First-principles data

Crystal; Space group; Theory; Remark; Energy of formation [eV per atom]
ZnZr3; P63/mmc; r²SCAN; -; -0.10
Heusler TiPd2Sn; Fm-3m; RPA@r2SCAN; -; -0.68
La2OS2; P4/nmm; r²SCAN; doubtful: it includes the strain energy of another functional's geometry; -2.91
C3NbTa2V3; P3m1; r²SCAN; -; -0.59
K2CrO2; P-3m1; HSE06; -; -1.13
ordered Mg0.2Zn0.8Se0.2Te0.8; R3m; LAK; doubtful: it includes the strain energy of another functional's geometry; -0.71
HgZnSe2; P3m1; MS2; doubtful: it includes the strain energy of another functional's geometry; -0.38
Fe6SiZn; P4/mmm; HSE06; -; -0.04